| formula | space group | method | remark | result |
|---|---|---|---|---|
| WMn₂B | I4/mcm | r2SCAN | - | enthalpy of formation -0.10 eV atom⁻¹ |
| Sc2MnCo5B2 | P4/mbm | r2SCAN | the magnetic order is undecided | net magnetic moment μ 0.00 Bohr magnetons per atom |